Calculated properties

SnNi2Se3 in P-3m1 by rev-vdW-DF2 => computed band-gap energy 0.00 eV
Ag2In2Te3Se in C2 by DFT (r2SCAN) => computed band-gap energy 0.47 eV
Ir3Cu2 in R-3m, (10-11) surface, 4.6 Å film by DFT (r2SCAN) => computed band-gap energy 0.00 eV
beta-GaSe, platinum-on-gallium substitution (Pt_{Ga}), sublattice concentration 1/16 by rVV10 (remark: doubtful: the moment doesn't fit the electron count, so bands are partly filled on this k-mesh) => total spin moment per cell 0.778 μ_B, largest atomic spin magnetic moment 0.262 μ_B